DFT results

crystal, space group, method, net magnetic moment μ [Bohr magnetons per atom]
MnRhGe4, I4/mcm, r2SCAN, 0.00
Nb2RuB2, P4/mnc, r2SCAN, 0.00